Formula; Space group; Method; Remark; Conduction-band effective mass [m₀]
Al3AsP2; Cmc21; r2SCAN+D3(BJ)-ATM; doubtful; 0.32
K₃B₂TaNb₂O₁₂; #38; GGA-PBE; -; 0.58